We ran r2SCAN on an O atom (bonded to 2 Ga and 1 Zn; 3.78 Å from the defect) at interstitial H (charge -1; as a hydroxyl; nearest metals Ga at 2.5 Å, In at 2.6 Å, In at 2.9 Å, Ga at 2.9 Å and In at 3.0 Å) in amorphous InGaZnO4 of low density (5.24 g/cm³) (remark: not checked against measurements; a learned potential made the glass; metals trap two of the electrons, and in HSE06 such forms are almost never as stable as charge +1; includes a lasting rearrangement of the glass; without the cell's charged background, about 0.2 eV higher per unit of positive charge; with the core hole its sign may differ) and found that its O 1s XPS binding energy shift (initial-state approximation) referenced to the mean of all O sites in the defect-free film is 0.08 eV and its defect-induced initial-state shift in the O 1s binding energy of the same atom is 0.15 eV.